rigid-ion Morse (force field) run on rutile SnO2, biaxially strained by +1.6% in the (001) plane, cell otherwise fixed finished: strain energy per atom = 8.920 meV per atom, mean in-plane stress σ_∥ (positive = tensile) = 7.165 GPa
DFT-PBEsol run on Cr3Si-type Mo3Si, -3% (110) biaxial strain finished: strain energy per atom = 41.56 meV per atom, mean in-plane stress σ_∥ (positive = tensile) = -15.92 GPa
MACE-MPA-0+D3(BJ) (machine-learned potential) run on orthorhombic In2Ga2SbP3 (Cmm2), [100]–[010] shear strain: +1.8% finished: strain energy per atom = 0.491 meV per atom, tangential stress = 0.349 GPa
MACE-MPA-0 (machine-learned potential) run on tetragonal Gd2CoGa4Al4 (P4/mmm), [110]–[001] shear strain: +1.2% finished: strain energy per atom = 0.496 meV per atom, tangential stress = 0.722 GPa